Calculated properties

Calculations on an F atom (bonded to W; one of 5 alike) of intact adsorbed WF6 on β-Si3N4(0001) (6.0 OH/nm², 6.0 NH/nm²) (at a coverage of 0.67/nm²) with r2SCAN ΔSCF on r2SCAN+rVV10 geometries (remark: not checked against measurements; the surface is metastable, as it has a lower form; a bond of the surface opens) yield a ΔBE_initial(F 1s) vs. F bonded to W in WF6(g) of -1.41 eV. Calculations on *MoOCl3 → *MoOCl2 + *Cl on Mo5Si3(110) (Si-terminated) with rev-vdW-DF2 (remark: the barrier may be too low, as DFT didn't follow the whole path) yield a TS Mo···Cl distance (bond cleavage) of 3.33 Å, a magnitude of the imaginary frequency at the transition state in the rigid-slab approximation of 59 cm-1, a total net Bader charge of the adsorbed species in the TS geometry of -1.81 e and an E_ZPE(TS) − E_ZPE(IS) of -0.01 eV. Calculations on an ordered monolayer of the carboxylic acid C7H6O2 (R-COOH → RCOO* + H*, R = phenyl, H* on a surface anion) on bare β-Ga2O3(010) with optB88-vdW on rev-vdW-DF2 geometries (remark: this kind of calculation missed its lab check) yield an energetically most favorable coverage on a per-molecule basis (out of 1.46, 2.91 and 4.37) of 1.46 molecules/nm². Calculations on an O atom (bonded to 3 In and 1 Ga; 3.71 Å from the defect) at an O vacancy holding one H (charge -1; as H on metal; the missing O was bonded to 2 In and 1 Ga; nearest metals Ga at 1.8 Å, In at 2.0 Å, In at 2.4 Å, In at 3.4 Å and In at 3.5 Å) in amorphous In-Ga oxide (In:Ga = 2:1) with HSE06 on r2SCAN geometries (remark: such values missed their lab check; a learned potential made the glass; it may ionize in a larger cell; metals trap two of the electrons, and in HSE06 such forms are almost never as stable as charge +1; includes a lasting rearrangement of the glass; the sign means little, as η is near 1) yield an oxygen-17 quadrupolar coupling C_Q of -0.96 MHz. Calculations on the reaction H2 → H* + H* (dissociative adsorption) on rutile-TiO2(110), adsorbate-free (surface supercell of 1.15 nm²) with r2SCAN+rVV10 (remark: this method missed its lab check on barriers; sensitive to the slab's thickness) yield a forward reaction barrier from the adsorbed state of 0.80 eV, an apparent activation energy (TS relative to the separated reactants) of 0.61 eV and an overall energy barrier (largest rise from any state to a later one) of 0.80 eV. Calculations on a shorted capacitor of polar (Pca21) Hf0.5Zr0.5O2 (001) between W(110) electrodes (8 cation planes thick, ordered alloy, bcc W strained to fit the film, abrupt single-domain model, polarization counted from cubic fluorite, with 1 O added for each outermost cation at its top interface, polarized toward the top interface) with PBEsol on r2SCAN+rVV10 geometries (remark: not checked against measurements) yield an electron barrier shift ΔΦe at the upper interface (nonstoichiometric minus stoichiometric) of -0.54 eV. Calculations on gaseous Al(NMe3) (name: (trimethylamine)aluminium) with binary-encounter-Bethe (BEB) theory on G0W0 levels//ωB97X-D3(BJ) (remark: not checked against measurements) yield an electron energy at the peak of the ionisation cross section of 58 eV. Calculations on the reaction GaCl3(g) → GaCl2* + Cl* (dissociative adsorption; GaCl2 goes to the Sb atom and Cl to the In atom) at two bonded surface atoms (bare In and bare Sb) on adsorbate-free InSb(110) (surface supercell of 1.80 nm²) with r2SCAN+rVV10 (remark: this method missed its lab check on barriers) yield a forward reaction barrier from the adsorbed state of 0.89 eV, an apparent activation energy (TS relative to the separated reactants) of -1.17 eV and an activation energy for the back reaction of 0.44 eV. With PBEsol ΔSCF on r2SCAN+rVV10 geometries, we obtain for an O atom (bonded to 2 Si of the surface) of adsorbed atomic O on (100)-oriented Si0.5Ge0.5 in the 2×1 dimer reconstruction with one chemisorbed Cl at every dimer atom (at a coverage of 0.82/nm²) (remark: one random arrangement of the alloy; a bond of the surface opens) an O 1s binding energy (referenced to the vacuum level of the adsorbate-free surface, calibrated to one measured line) of 537.12 eV. With r2SCAN with HSE06 band edges, we obtain for interstitial Au in FeSi-type RuSi (P213) (remark: an unsure finite-size correction; a lower state may be missing; a charge may not be stable; this method missed its lab check on levels) a ZPL energy for hole capture by the 0 charge state of 0.38 eV. Calculations on the gas-phase protolysis Ir(OH)3F3 + H2O → Ir(OH)4F2 + HF with PBE0-D3(BJ)//ωB97X-D3(BJ) (remark: the same calculation in ωB97M-V missed its lab check on transition metals' reaction enthalpies; strong spin-orbit coupling is left out) yield a heat of reaction ΔH at 298 K of 0.0 kJ/mol. Calculations on an O atom (bonded to 4 In; 3.12 Å from the defect) at interstitial H (charge -1; as a hydroxyl; nearest metals In at 2.5 Å, In at 2.7 Å, In at 2.8 Å, In at 2.9 Å and In at 2.9 Å) in amorphous In2O3 (a-In2O3) with LAK on r2SCAN geometries (remark: such values missed their lab check; a learned potential made the glass; it may ionize in a larger cell; metals trap two of the electrons, and in HSE06 such forms are almost never as stable as charge +1; includes a lasting rearrangement of the glass; the sign means little, as η is near 1) yield an oxygen-17 quadrupolar coupling C_Q of 1.55 MHz. Calculations on palladium at the coincidence-lattice interface of molybdenum (110) with the tantalum-terminated (0001) face of WC-type TaN (one solute atom per 1.05 nm², with TaN strained 1.4% and -0.7% to fit a 15:14 surface-cell match at 0.4° rotation) with GGA-PBEsol (remark: not checked against measurements; an idealized interface, with no sites tried inside the TaN) yield an energy change on moving the solute from a substitutional site in bulk Mo to the most stable segregation site of -0.71 eV. With HSE, we obtain for the Fe_{Al} defect in wurtzite aluminum nitride (total spin moment of 5 μB in the 0 charge state and 4 μB in the -1 charge state) a (0/-) acceptor level above the valence band of 3.35 eV and a (0/-) acceptor level below the conduction band of 2.24 eV. Measurements on AlN (P63mc) find a defect level above the valence band of 3 eV (for Fe, acceptor, (-/0), Al site, photoluminescence excitation spectroscopy) and a defect level above the valence band of 3 eV (polycrystal, for Fe, acceptor, (-/0) transition, Al site, PL excitation spectroscopy). With HSE, we obtain for La on Zr's site next to Y on Zr's site in ZrSiO4 (I41/amd) (in its lowest form at each charge) (remark: not checked against measurements) an Ω_rel at q = 0 of 26.5 Å3. With r2SCAN+rVV10 on rescaled r2SCAN geometries, we obtain for Ar at a vacancy trap on the Ni sublattice of cubic Ni3Si (trinickel silicide) (Pm-3m) (Ar coordination: 11 Ni + 1 Si, one Si atom shifted from Si site to Ni site) (remark: not checked against measurements; the lowest interstitial has a host atom off its site, which may take a high barrier to reach; in the undisturbed crystal it would dissolve less, bind to vacancies more strongly and perhaps move faster; the small cell strains the interstitial, raising its energy) a binding energy of interstitial argon to the vacancy excluding ZPE (positive for attraction) of 4.86 eV and an Ar–vacancy binding energy (relative to interstitial Ar, positive for attraction, with r2SCAN ZPE correction) of 4.86 eV.